## WMoS2Se2 [Cm], sheet, 1 layer
PBE+D3(BJ) results
conduction band minimum below the vacuum level: 3.87 eV

## ordered Ga0.5Al0.5N, (11-20) film, with a thickness of about 8 Å
r2SCAN results
conduction band minimum below the vacuum level: 3.33 eV

## HInO2 [Pmn21], (100)-oriented surface, 5.0 Å thick film
PW91 results
conduction band minimum below the vacuum level: 4.50 eV

## ordered K0.5Na0.5H, (110) film, slab thickness ca. 10 Å, Miller indices {100} in the underlying cubic lattice, Tl substitution at the outermost K positions
HSE06@PBE results
conduction band minimum below the vacuum level: 1.61 eV

## ferroelectric orthorhombic ZrO2, (010)-oriented surface, 5.1 Å thick film
HSE06@PBE results
conduction band minimum below the vacuum level: 3.37 eV
expt.: ZrO2 (phase not stated): electron affinity 2.5 eV

## In2AlSb3 [P3m1], (11-20) surface, 4.5 Å film
PBEsol results
conduction band minimum below the vacuum level: 3.76 eV

## ordered Hg0.25Mg0.75S0.5Se0.5 [P3m1], (11-20)-oriented surface, 8.3 Å thick film
r2SCAN+D3(BJ) results
conduction band minimum below the vacuum level: 3.83 eV

## R-Nb2O5 [C2/m], (100) surface, 6.4 Å film
PBEsol results
conduction band minimum below the vacuum level: 3.88 eV
expt.: Nb2O5 (phase not stated): electron affinity 4.25 eV

## ordered Ba0.5Sr0.5FCl [Imma], (110)-oriented surface, 4.3 Å thick film
PBE+D4 results
conduction band minimum below the vacuum level: 2.00 eV

## ordered In0.5Ga0.5S [P63mc], sheet, 3L
r2SCAN+D4 results
remark: doubtful
conduction band minimum below the vacuum level: 5.17 eV

## NaLaS2 [I41/amd], (110)-oriented surface, 6.1 Å thick film
PBEsol results
conduction band minimum below the vacuum level: 2.45 eV

## InTe [P63/mmc], sheet, 2L
PBE+D3(BJ) results
conduction band minimum below the vacuum level: 4.10 eV

## Mg2AsI [R3m], (11-20) surface, 8.9 Å film
PBE+D3 results
conduction band minimum below the vacuum level: 3.80 eV

## ordered PbS0.8Se0.2 [R-3m], (11-20)-oriented surface, 8.4 Å thick film
MS2 results
conduction band minimum below the vacuum level: 3.32 eV

## ordered Mg0.5Zn0.5Te [P3m1], (11-20)-oriented surface, 4.4 Å thick film
PBEsol results
conduction band minimum below the vacuum level: 3.02 eV

## Sb2S3 [R-3m], sheet, 3L
r2SCAN+D3(BJ) results
conduction band minimum below the vacuum level: 5.05 eV